First-principles data

We ran transition-state theory on optB88-vdW//r2SCAN+rVV10 on tricarbonyl(1,3-cyclohexadiene)ruthenium adsorbed on methylated amorphous SiO₂ with 2.8 Si-CH₃/nm² and 1.4 OH/nm² (model of SiOCH) (1.45 nm² cell) (remark: not checked against measurements; one patch of a glass that a learned potential made; the slab may have a lower form) and found that its Arrhenius activation energy of molecular desorption (250 °C) is 0.73 eV, its log10 of the rate constant of molecular desorption in s⁻¹ (150 °C) is 9.5, its log10 of the rate constant of molecular desorption in s⁻¹ (250 °C) is 11.2, its log10 of the rate constant of molecular desorption in s⁻¹ (350 °C) is 12.3 and its log10 of the rate constant of molecular desorption in s⁻¹ (450 °C) is 13.1.